Relaxed structures from a DFT study of an O vacancy near the interface of amorphous Al2O3 on β-Ga2O3(-201)

They can include metastable forms and reference structures, such as a clean host or a free molecule. Learned potentials proposed many of the starting structures, and made any amorphous part.

A reaction's end (Al48Ga60H2O161, charge +2), relaxed in r2SCAN:
271
Lattice="10.5862 0 0 0.3246 10.5813 0 0 0 25.3893" pbc="T T T"
Al 0.466 9.917 0.014
Ga 7.816 0.077 0.089
Ga 5.946 8.657 0.114
Ga 3.654 6.672 0.221
Ga 9.899 2.246 0.295
Ga 1.674 4.263 0.432
O 5.429 6.937 0.799
O 8.312 3.093 0.89
O 3.344 4.884 0.864
O 7.604 9.101 0.985
O 9.519 0.49 1.053
O 0.906 2.724 1.102
O 0.397 5.544 1.101
O 4.736 9.969 1.113
O 8.391 6.006 1.153
O 3.856 1.926 1.258
O 6.06 4.101 1.258
O 2.584 7.725 1.272
O 10.458 8.531 1.308
O 1.802 10.468 1.304
O 6.642 1.133 1.443
H 6.909 0.392 2.025
Ga 6.373 5.928 2.101
Ga 2.009 1.636 2.236
Ga 4.26 3.81 2.157
Ga 8.665 8.15 2.209
Ga 3.173 9.29 2.17
Ga 1.032 7.245 2.257
Ga 4.881 0.797 2.527
Ga 7.201 2.9 2.493
Ga 9.357 5.181 2.603
Ga 10.8 10.171 2.6
O 7.111 7.398 3.136
O 2.691 3.233 3.166
O 4.89 5.342 3.21
O 3.21 0.398 3.339
O 5.457 2.53 3.342
O 7.674 4.615 3.329
O 9.86 6.855 3.3
O 0.551 1.137 3.447
O 2.03 6.066 3.429
O 4.272 8.207 3.41
O 1.452 8.885 3.398
O 9.213 9.55 3.428
O 8.306 1.797 3.544
O 10.453 3.954 3.454
O 6.438 10.27 3.517
Ga 3.729 6.541 4.011
Ga 1.592 4.397 4.068
Ga 5.961 8.547 4.054
Ga 7.766 0.158 4.231
Ga 9.963 2.317 4.171
Ga 3.152 0.541 5.225
Ga 5.342 2.673 5.231
Ga 7.532 4.786 5.227
Ga 9.728 6.944 5.212
Ga 1.344 9.001 5.256
O 4.877 0.965 5.695
O 7.061 3.088 5.716
O 9.257 5.225 5.664
O 0.844 7.312 5.733
O 3.043 9.434 5.746
O 4.183 3.876 5.929
O 1.443 4.511 5.916
O 6.383 5.998 5.919
O 3.632 6.635 5.89
O 8.56 8.124 5.942
O 5.835 8.735 5.912
O 7.659 0.31 6.032
O 2.012 1.755 5.956
O 9.836 2.432 5.994
O 10.748 10.213 5.967
Ga 0.47 1.167 7.009
Ga 2.642 3.286 6.987
Ga 10.263 4.175 6.998
Ga 4.827 5.409 6.953
Ga 1.875 6.268 6.98
Ga 7.02 7.523 6.983
Ga 4.067 8.376 6.976
Ga 9.209 9.63 7.03
Ga 6.223 10.515 7.014
Ga 8.073 2.067 7.051
O 9.297 0.813 8.015
O 6.507 1.487 8.002
O 0.889 2.929 7.995
O 8.695 3.622 7.99
O 3.074 5.039 7.983
O 0.312 5.698 7.978
O 5.263 7.144 7.978
O 2.504 7.803 7.971
O 7.436 9.262 8.003
O 4.679 9.923 7.976
O 1.526 0.079 8.197
O 3.704 2.205 8.181
O 5.878 4.339 8.183
O 8.077 6.442 8.184
O 10.261 8.539 8.203
Ga 3.21 0.535 8.781
Ga 5.367 2.681 8.806
Ga 7.547 4.797 8.818
Ga 9.756 6.875 8.813
Ga 1.364 8.985 8.791
Ga 9.196 0.92 9.889
Ga 0.785 3.053 9.871
Ga 2.974 5.16 9.869
Ga 5.168 7.26 9.862
Ga 7.344 9.372 9.881
O 0.316 1.357 10.399
O 2.497 3.467 10.391
O 4.675 5.583 10.417
O 6.869 7.68 10.409
O 9.047 9.806 10.405
O 5.854 0.007 10.6
O 3.116 0.651 10.628
O 8.03 2.13 10.618
O 10.206 4.255 10.614
O 1.815 6.352 10.643
O 3.997 8.454 10.601
O 1.25 9.102 10.638
O 5.286 2.786 10.656
O 7.464 4.905 10.671
O 9.66 6.998 10.663
Ga 1.353 0.287 11.643
Ga 6.479 1.539 11.645
Ga 4.639 9.992 11.623
Ga 3.529 2.419 11.675
Ga 8.665 3.667 11.658
Ga 5.694 4.537 11.718
Ga 0.258 5.771 11.684
Ga 7.888 6.636 11.723
Ga 2.454 7.877 11.657
Ga 10.085 8.742 11.678
O 1.985 1.815 12.641
O 10.705 10.293 12.629
O 4.737 1.175 12.709
O 6.931 3.3 12.73
O 4.126 3.964 12.665
O 6.32 6.073 12.702
O 8.526 8.18 12.66
O 2.882 9.614 12.661
O 7.523 0.452 12.822
O 9.717 2.586 12.821
O 1.303 4.681 12.838
O 9.119 5.411 12.77
O 0.69 7.532 12.774
O 5.683 8.912 12.816
O 3.464 6.845 12.93
Ga 9.218 0.91 13.348
Ga 0.822 3.008 13.393
Ga 7.364 9.359 13.404
Ga 2.966 5.156 13.459
Ga 5.156 7.277 13.464
Al 2.814 9.723 14.432
Al 4.688 1.203 14.514
Al 6.896 3.372 14.53
Al 9.154 5.474 14.599
Al 0.586 7.622 14.592
O 4.472 10.143 14.941
O 6.318 1.749 15
O 1.315 0.231 15.142
O 8.556 3.85 15.085
O 0.208 5.954 15.109
O 2.195 8.216 15.142
O 9.103 0.976 15.184
O 0.755 2.906 15.22
O 5.675 4.521 15.201
O 7.28 9.481 15.243
O 3.545 2.301 15.345
O 2.892 5.035 15.265
O 8.029 6.662 15.307
O 5.343 7.365 15.305
O 10.011 8.736 15.38
Al 6.446 6.062 15.913
Al 1.883 1.704 15.996
Al 7.331 0.647 16.097
Al 4.085 3.884 16.087
Al 9.664 2.704 16.21
Al 5.585 9.04 16.156
Al 10.523 10.332 16.159
Al 1.38 5.131 16.435
Al 8.486 8.273 16.401
Al 2.385 8.282 16.942
O 5.687 0.108 17.07
O 0.139 1.348 17.122
O 8.003 2.2 17.104
O 10.498 4.153 17.182
O 8.758 10.166 17.213
O 1.543 6.759 17.333
O 6.772 8.045 17.315
O 3.984 9.033 17.265
O 2.675 4.153 17.435
O 6.952 5.21 17.375
O 1.073 9.416 17.441
O 2.647 1.022 17.535
O 5.121 3.477 17.659
O 9.338 7.16 17.682
Al 4.133 0.131 17.914
Al 6.993 3.377 18.084
Al 1.127 0.386 18.25
Al 8.232 5.912 18.328
Al 0.353 7.386 18.642
Al 3.844 4.077 18.716
Al 7.823 0.54 18.771
Al 10.241 4.081 18.909
O 8.488 4.236 18.991
Al 6.655 8.241 19.081
O 6.649 1.899 19.195
O 10.752 5.717 19.542
O 2.162 7.864 19.637
O 4.405 0.414 19.68
O 4.232 5.503 19.686
O 7.503 6.77 19.693
O 4.965 8.291 19.723
O 7.576 9.607 19.668
O 1.219 0.144 19.926
O 9.174 0.649 19.868
O 0.488 2.855 19.871
O 10.348 8.542 19.89
O 3.537 2.914 20.021
Al 3.659 7.119 20.116
Al 5.246 2.03 20.301
Al 10.581 1.242 20.829
Al 1.978 3.046 20.815
Al 1.286 9.059 20.809
Al 9.085 9.545 20.778
Al 4.435 9.667 20.779
O 5.873 3.669 21.032
Al 0.394 5.808 21.277
Al 8.021 6.436 21.345
Al 5.076 5.244 21.36
O 1.723 4.637 21.68
O 9.308 5.205 21.831
O 4.12 6.804 21.825
O 2.947 9.408 21.774
O 8.678 7.973 21.881
O 10.668 10.185 21.864
O 5.422 1.446 22.032
O 1.594 1.802 21.953
O 0.943 7.307 21.998
O 6.458 6.197 22.08
O 5.563 9.278 22.086
O 9.504 2.149 22.249
O 8.181 10.483 22.283
Al 6.198 0.015 22.713
Al 5.68 3.087 22.794
O 4.364 4.368 22.839
Al 5.514 7.601 22.813
Al 8.996 3.72 22.859
Al 9.368 0.507 23.077
Al 2.706 4.741 23.178
O 7.308 3.708 23.513
Al 8.649 8.195 23.619
Al 3.14 9.416 23.554
Al 1.767 1.715 23.669
Al 1.012 7.36 23.722
O 6.94 7.931 23.996
O 3.101 0.546 24.116
O 2.098 3.391 24.175
O 2.217 6.115 24.229
O 9.896 6.984 24.23
O 4.301 8.16 24.204
O 0.215 1.036 24.327
O 1.554 8.95 24.262
O 9.467 9.642 24.321
O 9.834 4.075 24.427
H 8.169 1.353 24.456
O 5.453 2.437 24.536
O 6.255 10.487 24.496
Al 4.538 0.987 25.184
Al 6.834 3.34 25.206
Al 9.624 5.62 25.302

A reaction's end (Al48Ga60H2O161, charge +2), relaxed in r2SCAN:
271
Lattice="10.5862 0 0 0.3246 10.5813 0 0 0 25.3893" pbc="T T T"
Al 0.439 9.961 0.039
Ga 5.924 8.662 0.144
Ga 3.663 6.688 0.243
Ga 7.734 0.084 0.435
Ga 1.72 4.331 0.404
Ga 10.013 2.357 0.483
O 5.424 6.962 0.83
O 3.396 4.89 0.86
O 6.854 1.681 0.969
O 9.487 0.591 1.075
O 1.094 2.74 1.102
O 0.394 5.556 1.062
O 7.547 9.062 1.074
O 4.744 9.993 1.086
O 6.118 4.154 1.236
O 8.379 6.176 1.193
O 3.912 1.911 1.296
O 2.566 7.734 1.27
O 10.455 8.576 1.312
O 1.788 10.477 1.319
O 8.855 3.464 1.414
Ga 6.422 5.953 2.121
Ga 4.299 3.834 2.202
Ga 8.674 8.039 2.219
Ga 3.156 9.289 2.191
Ga 2.066 1.642 2.298
Ga 1.022 7.217 2.265
Ga 4.925 0.808 2.536
Ga 7.31 2.941 2.468
Ga 9.383 5.013 2.527
Ga 10.819 10.137 2.64
O 2.774 3.223 3.235
O 4.92 5.355 3.217
O 7.111 7.402 3.202
O 3.237 0.386 3.343
O 5.539 2.522 3.305
O 9.895 6.77 3.275
O 0.565 1.13 3.442
O 7.656 4.672 3.364
O 2.072 6.05 3.416
O 4.279 8.22 3.398
O 1.47 8.861 3.413
O 9.221 9.512 3.417
O 6.453 10.292 3.438
O 8.324 1.787 3.56
O 10.532 3.953 3.561
Ga 3.755 6.552 4.016
Ga 5.965 8.582 4.041
Ga 1.653 4.396 4.113
Ga 7.769 0.147 4.175
Ga 9.983 2.311 4.186
Ga 3.171 0.536 5.237
Ga 5.378 2.672 5.207
Ga 7.548 4.796 5.236
Ga 9.749 6.905 5.178
Ga 1.365 8.975 5.278
O 4.903 0.964 5.667
O 7.083 3.091 5.724
O 9.269 5.214 5.708
O 0.86 7.285 5.731
O 3.065 9.425 5.745
O 4.213 3.863 5.929
O 6.394 5.994 5.942
O 3.654 6.635 5.892
O 8.592 8.092 5.936
O 5.854 8.746 5.899
O 7.671 0.286 5.996
O 2.028 1.75 5.959
O 9.852 2.415 6.012
O 1.484 4.513 5.956
O 10.772 10.2 5.963
Ga 0.483 1.158 7.014
Ga 8.092 2.054 7.038
Ga 2.668 3.278 6.995
Ga 10.277 4.166 7.018
Ga 4.846 5.4 6.96
Ga 1.889 6.254 6.994
Ga 7.044 7.514 6.973
Ga 4.085 8.368 6.98
Ga 9.222 9.613 7.002
Ga 6.247 10.505 6.991
O 9.305 0.793 8.008
O 6.526 1.471 7.991
O 0.907 2.917 8.004
O 8.713 3.6 8.01
O 3.104 5.035 7.993
O 0.334 5.686 8.006
O 5.276 7.147 7.981
O 2.515 7.8 7.969
O 7.452 9.249 7.991
O 4.697 9.924 7.963
O 1.541 0.071 8.199
O 3.723 2.195 8.184
O 5.893 4.33 8.195
O 8.086 6.436 8.197
O 10.271 8.534 8.2
Ga 3.227 0.525 8.781
Ga 5.391 2.666 8.802
Ga 7.565 4.786 8.819
Ga 9.767 6.871 8.81
Ga 1.371 8.979 8.79
Ga 9.198 0.91 9.879
Ga 0.791 3.045 9.875
Ga 2.985 5.151 9.875
Ga 5.176 7.255 9.861
Ga 7.35 9.363 9.867
O 0.316 1.349 10.401
O 2.502 3.46 10.396
O 4.683 5.581 10.427
O 6.873 7.678 10.416
O 9.048 9.8 10.407
O 3.12 0.642 10.628
O 8.035 2.118 10.62
O 10.211 4.244 10.622
O 1.823 6.343 10.648
O 4.002 8.447 10.601
O 1.253 9.094 10.638
O 6.182 10.577 10.595
O 5.293 2.776 10.654
O 7.47 4.897 10.675
O 9.665 6.992 10.664
Ga 1.354 0.278 11.64
Ga 6.482 1.528 11.64
Ga 4.643 9.983 11.62
Ga 3.533 2.41 11.672
Ga 8.668 3.658 11.657
Ga 5.7 4.528 11.717
Ga 0.261 5.764 11.684
Ga 7.892 6.627 11.722
Ga 2.457 7.87 11.655
Ga 10.086 8.733 11.674
O 1.987 1.806 12.642
O 10.707 10.283 12.632
O 4.737 1.165 12.708
O 6.931 3.29 12.731
O 4.13 3.954 12.666
O 6.326 6.063 12.708
O 8.53 8.17 12.666
O 2.881 9.605 12.66
O 7.52 0.444 12.826
O 9.715 2.579 12.827
O 1.304 4.675 12.842
O 9.119 5.403 12.774
O 0.689 7.524 12.774
O 5.681 8.906 12.82
O 3.464 6.839 12.934
Ga 9.217 0.901 13.344
Ga 0.823 3.001 13.39
Ga 7.364 9.349 13.402
Ga 2.968 5.148 13.456
Ga 5.158 7.268 13.46
Al 2.804 9.713 14.43
Al 4.679 1.194 14.51
Al 6.889 3.363 14.527
Al 9.144 5.466 14.599
Al 0.573 7.616 14.586
O 4.461 10.137 14.943
O 6.308 1.741 15.002
O 1.305 0.221 15.143
O 8.544 3.843 15.089
O 0.197 5.949 15.111
O 2.181 8.208 15.141
O 9.092 0.969 15.183
O 0.748 2.899 15.219
O 5.669 4.51 15.205
O 7.271 9.472 15.244
O 3.537 2.293 15.343
O 2.885 5.031 15.264
O 8.02 6.654 15.313
O 5.336 7.357 15.305
O 9.999 8.728 15.384
Al 6.435 6.052 15.912
Al 1.875 1.697 15.989
Al 7.322 0.638 16.092
Al 4.074 3.878 16.085
Al 9.654 2.697 16.206
Al 5.573 9.031 16.151
Al 10.509 10.325 16.156
Al 1.367 5.126 16.431
Al 8.471 8.266 16.401
Al 2.365 8.273 16.938
O 5.673 0.099 17.07
O 0.123 1.341 17.121
O 7.993 2.194 17.108
O 10.483 4.148 17.179
O 8.745 10.163 17.216
O 1.523 6.752 17.341
O 6.758 8.046 17.321
O 3.966 9.021 17.261
O 2.659 4.152 17.433
O 6.929 5.218 17.387
O 1.056 9.408 17.445
O 2.632 1.015 17.529
O 5.105 3.477 17.663
O 9.312 7.163 17.695
Al 4.114 0.118 17.903
Al 6.979 3.38 18.078
Al 1.115 0.381 18.242
Al 8.204 5.921 18.35
Al 0.329 7.389 18.645
Al 3.828 4.089 18.713
Al 7.811 0.549 18.762
Al 10.215 4.084 18.901
O 8.463 4.236 18.992
Al 6.635 8.256 19.083
O 6.636 1.903 19.187
O 10.699 5.723 19.549
O 2.128 7.863 19.64
O 4.378 0.418 19.665
O 4.216 5.524 19.674
O 7.474 6.785 19.72
O 4.945 8.315 19.722
O 7.556 9.621 19.674
O 1.194 0.147 19.921
O 9.154 0.652 19.876
O 0.466 2.857 19.86
O 10.319 8.542 19.903
O 3.513 2.924 20.016
Al 3.639 7.14 20.103
Al 5.223 2.024 20.269
Al 10.566 1.258 20.813
Al 1.953 3.057 20.807
Al 1.266 9.064 20.802
Al 9.059 9.558 20.78
Al 4.42 9.687 20.79
O 5.843 3.677 21.028
Al 5.059 5.272 21.343
Al 0.334 5.807 21.285
Al 7.987 6.477 21.381
O 1.672 4.648 21.655
O 4.108 6.839 21.808
O 2.919 9.408 21.768
O 1.567 1.812 21.947
O 9.236 5.211 21.857
O 8.638 8.018 21.92
O 10.664 10.18 21.869
O 5.387 1.424 21.99
O 0.897 7.291 22.021
O 6.435 6.198 22.128
O 5.545 9.293 22.101
O 9.482 2.165 22.252
O 8.177 10.53 22.298
Al 6.187 0.028 22.727
Al 5.537 3.071 22.746
O 4.295 4.412 22.775
Al 5.475 7.621 22.828
Al 8.915 3.718 22.882
Al 9.402 0.505 23.063
Al 2.649 4.778 23.146
O 7.198 3.469 23.607
Al 3.068 9.401 23.551
Al 1.73 1.741 23.671
Al 0.949 7.358 23.747
Al 8.598 8.281 23.664
H 7.994 1.867 23.982
O 6.891 7.987 24.013
O 3.015 0.516 24.123
O 2.039 3.433 24.139
O 2.175 6.12 24.244
O 4.252 8.165 24.209
O 9.83 7.041 24.262
O 1.474 8.963 24.258
O 0.187 1.073 24.354
O 5.046 2.476 24.41
O 9.717 4.101 24.438
O 9.348 9.779 24.402
O 5.964 0.005 24.52
H 8.42 1.498 24.495
Al 4.439 0.947 25.176
Al 6.433 3.1 25.253
Al 9.55 5.649 25.326

A reaction's end (Al48Ga60H2O161, charge +2), relaxed in HSE06:
271
Lattice="10.5862 0 0 0.3246 10.5813 0 0 0 25.3893" pbc="T T T"
Al 0.433 9.899 0.049
Al 6.73 2.928 0.059
Ga 5.926 8.677 0.104
Ga 3.635 6.682 0.234
Ga 7.74 0.145 0.339
Ga 9.906 2.216 0.391
Ga 1.651 4.275 0.451
O 5.413 6.953 0.78
O 8.385 3.156 0.929
O 3.325 4.893 0.856
O 7.579 9.084 0.994
O 9.505 0.485 1.111
O 0.925 2.722 1.117
O 0.367 5.544 1.11
O 4.731 9.98 1.094
O 6.551 1.423 1.228
O 8.383 6.064 1.187
O 3.831 1.933 1.252
O 6.059 4.09 1.272
O 2.58 7.742 1.287
O 10.454 8.528 1.326
O 1.784 10.463 1.321
Ga 6.373 5.94 2.068
Ga 2.056 1.635 2.248
Ga 4.265 3.823 2.157
Ga 8.653 8.14 2.224
Ga 3.189 9.311 2.181
Ga 1.035 7.262 2.282
Ga 5.007 0.808 2.449
Ga 7.213 2.924 2.558
Ga 9.366 5.182 2.602
Ga 10.821 10.164 2.639
O 7.097 7.4 3.138
O 2.705 3.251 3.17
O 4.893 5.361 3.187
O 3.272 0.408 3.31
O 7.694 4.627 3.35
O 9.871 6.85 3.317
O 5.473 2.533 3.36
O 2.038 6.071 3.434
O 4.271 8.212 3.412
O 1.461 8.885 3.421
O 9.222 9.54 3.433
O 0.577 1.143 3.454
O 8.332 1.797 3.536
O 10.464 3.958 3.465
O 6.44 10.273 3.491
Ga 3.738 6.547 4.011
Ga 5.958 8.566 4.043
Ga 1.6 4.404 4.073
Ga 7.753 0.162 4.176
Ga 9.984 2.316 4.175
Ga 3.179 0.536 5.191
Ga 5.356 2.662 5.24
Ga 7.55 4.784 5.243
Ga 9.747 6.933 5.223
Ga 1.369 8.989 5.279
O 4.889 0.961 5.705
O 7.077 3.083 5.712
O 9.273 5.219 5.678
O 0.861 7.303 5.742
O 3.066 9.438 5.742
O 1.462 4.501 5.922
O 6.4 5.984 5.945
O 3.649 6.628 5.891
O 5.85 8.727 5.907
O 7.673 0.298 6
O 2.042 1.736 5.965
O 9.857 2.423 5.997
O 4.205 3.864 5.951
O 8.582 8.104 5.961
O 10.773 10.2 5.983
Ga 0.491 1.158 7.007
Ga 8.087 2.054 7.039
Ga 2.659 3.273 6.986
Ga 10.277 4.167 7.007
Ga 4.839 5.403 6.962
Ga 1.889 6.259 6.989
Ga 7.032 7.517 6.983
Ga 4.082 8.376 6.976
Ga 9.217 9.627 7.015
Ga 6.239 10.507 7.002
O 9.302 0.807 8.011
O 6.518 1.483 7.989
O 0.901 2.922 7.999
O 8.702 3.614 7.984
O 3.083 5.037 7.991
O 0.32 5.696 7.981
O 5.269 7.142 7.983
O 2.51 7.808 7.962
O 7.445 9.261 8
O 4.694 9.92 7.974
O 1.536 0.075 8.209
O 3.714 2.202 8.197
O 5.888 4.332 8.198
O 8.083 6.437 8.199
O 10.266 8.538 8.21
Ga 3.224 0.528 8.779
Ga 5.382 2.671 8.806
Ga 7.559 4.789 8.818
Ga 9.763 6.874 8.812
Ga 1.368 8.982 8.791
Ga 9.201 0.907 9.883
Ga 0.795 3.039 9.873
Ga 2.984 5.146 9.876
Ga 5.176 7.249 9.864
Ga 7.351 9.361 9.876
O 0.317 1.348 10.4
O 2.5 3.458 10.398
O 4.682 5.574 10.422
O 6.873 7.674 10.414
O 9.049 9.799 10.408
O 3.125 0.636 10.63
O 8.041 2.11 10.635
O 10.218 4.234 10.631
O 4.009 8.434 10.62
O 1.258 9.087 10.64
O 6.19 10.569 10.617
O 5.297 2.77 10.659
O 7.476 4.891 10.675
O 1.829 6.333 10.664
O 9.67 6.984 10.666
Ga 1.356 0.275 11.64
Ga 6.484 1.525 11.649
Ga 4.643 9.979 11.626
Ga 3.534 2.406 11.677
Ga 8.671 3.653 11.661
Ga 5.699 4.525 11.719
Ga 0.262 5.757 11.689
Ga 7.893 6.624 11.724
Ga 2.459 7.865 11.662
Ga 10.088 8.731 11.677
O 1.984 1.806 12.636
O 10.703 10.287 12.624
O 4.738 1.168 12.717
O 6.932 3.291 12.737
O 4.126 3.957 12.659
O 6.322 6.065 12.698
O 8.524 8.173 12.656
O 2.881 9.605 12.664
O 7.523 0.445 12.839
O 9.716 2.576 12.836
O 9.12 5.402 12.778
O 0.686 7.524 12.78
O 5.682 8.905 12.83
O 1.301 4.67 12.853
O 3.466 6.835 12.946
Ga 9.219 0.9 13.35
Ga 0.823 2.995 13.394
Ga 7.364 9.349 13.403
Ga 2.966 5.144 13.458
Ga 5.16 7.266 13.461
Al 2.808 9.712 14.431
Al 4.684 1.192 14.519
Al 6.893 3.36 14.533
Al 9.152 5.46 14.604
Al 0.574 7.615 14.592
O 4.464 10.136 14.945
O 6.313 1.74 15.011
O 8.548 3.84 15.097
O 0.201 5.948 15.117
O 2.181 8.21 15.139
O 1.308 0.208 15.154
O 9.097 0.967 15.19
O 0.748 2.876 15.22
O 5.674 4.505 15.213
O 7.278 9.47 15.245
O 2.886 5.015 15.264
O 8.029 6.646 15.317
O 5.352 7.353 15.304
O 3.541 2.284 15.36
O 10.003 8.728 15.39
Al 6.445 6.047 15.91
Al 1.875 1.682 15.997
Al 7.327 0.633 16.098
Al 4.074 3.873 16.096
Al 9.664 2.688 16.211
Al 5.583 9.028 16.151
Al 10.51 10.323 16.164
Al 1.381 5.13 16.437
Al 8.474 8.268 16.401
Al 2.371 8.279 16.93
O 5.676 0.093 17.07
O 0.129 1.329 17.127
O 7.999 2.188 17.122
O 10.504 4.136 17.179
O 8.749 10.166 17.219
O 1.534 6.761 17.332
O 6.771 8.047 17.32
O 3.972 9.017 17.252
O 2.677 4.164 17.438
O 6.933 5.218 17.388
O 2.63 0.999 17.535
O 1.055 9.395 17.457
O 5.112 3.481 17.673
O 9.319 7.17 17.693
Al 4.117 0.108 17.899
Al 6.984 3.384 18.079
Al 1.115 0.37 18.253
Al 8.206 5.933 18.339
Al 0.341 7.41 18.627
Al 3.834 4.086 18.722
Al 7.818 0.562 18.767
Al 10.228 4.096 18.9
O 8.477 4.255 18.984
Al 6.65 8.269 19.079
O 6.638 1.916 19.201
O 10.745 5.733 19.52
O 2.151 7.865 19.648
O 4.383 0.414 19.661
O 4.219 5.513 19.689
O 7.481 6.794 19.71
O 4.954 8.315 19.7
O 7.571 9.63 19.672
O 1.195 0.148 19.932
O 9.156 0.661 19.884
O 0.454 2.87 19.885
O 10.336 8.544 19.904
O 3.498 2.92 20.017
Al 3.662 7.138 20.1
Al 5.213 2.018 20.277
Al 10.568 1.241 20.839
Al 1.945 3.062 20.817
Al 1.276 9.059 20.816
Al 9.075 9.571 20.784
Al 4.428 9.677 20.779
O 5.798 3.656 21.059
Al 0.391 5.864 21.244
Al 5.051 5.261 21.361
Al 7.999 6.486 21.363
O 1.671 4.656 21.678
O 9.303 5.253 21.798
O 4.14 6.832 21.801
O 2.94 9.42 21.773
O 8.646 8.023 21.904
O 10.649 10.194 21.874
O 5.36 1.413 22.008
O 1.569 1.823 21.963
O 0.931 7.338 22.006
O 6.459 6.161 22.123
O 5.569 9.266 22.061
O 9.514 2.154 22.275
O 8.162 10.546 22.318
Al 6.167 0.003 22.73
Al 5.48 3.057 22.769
Al 9.14 3.778 22.816
O 4.28 4.402 22.821
Al 5.499 7.61 22.819
Al 9.373 0.488 23.121
Al 2.629 4.763 23.188
H 7.585 2.419 23.259
O 7.365 3.36 23.413
Al 3.109 9.421 23.556
Al 1.725 1.728 23.684
Al 0.973 7.383 23.733
Al 8.622 8.26 23.651
O 6.915 7.957 23.989
O 3.045 0.551 24.118
O 2.039 3.412 24.176
O 2.177 6.138 24.231
O 9.861 7.035 24.243
O 4.273 8.166 24.187
O 1.525 8.965 24.269
O 0.177 1.063 24.364
O 9.809 4.189 24.383
O 9.445 9.685 24.363
H 8.109 1.356 24.549
O 5.324 2.457 24.463
O 6.188 10.498 24.489
Al 4.484 0.972 25.185
Al 9.59 5.669 25.318
